* Cd4SSeTe2 (space group R3m): Stillinger-Weber (force field) Voigt–Reuss–Hill shear modulus 25.10 GPa, aggregate Young's modulus Y (VRH) 64.15 GPa, elastic stiffness constant C$_{11}$ 81.96 GPa, elastic stiffness constant C$_{12}$ 31.10 GPa, elastic stiffness constant C$_{13}$ 29.34 GPa, elastic stiffness constant C$_{33}$ 90.27 GPa
* Sb2SSeTe, two-dimensional (2D) nanosheet: LDA (remark: doubtful) ionization potential 5.92 eV